Calculated properties

Crystal  Symmetry  Case  Theory  Acceptor level above the VBM [eV]  Deepest defect energy level (above the VBM or below the CBM, whichever is closer) [eV]
CdZn3Se4  P-43m  Ag on Zn's site  r2SCAN, against HSE06's band edges  0.68  0.68